Formula, Space group, Functional, Result
reidite (zirconium silicate), No. 88, DFT (r2SCAN), relative change in cell parameter a (%) for a relative volume change of 1% 0.25; percent change in lattice parameter c per 1% change in volume 0.49
dicobalt nitride, No. 58, DFT (r2SCAN), relative change in cell parameter a (%) for a relative volume change of 1% 0.36; per cent change in b-axis length for a unit-cell volume change of 1 per cent 0.30; percent change in lattice parameter c per 1% change in volume 0.34
Zn3P2S8, No. 118, DFT (r2SCAN), relative change in cell parameter a (%) for a relative volume change of 1% 0.43; percent change in lattice parameter c per 1% change in volume 0.14
ordered AlSb0.5As0.5, No. 122, r2SCAN+rVV10, relative change in cell parameter a (%) for a relative volume change of 1% 0.34; percent change in lattice parameter c per 1% change in volume 0.33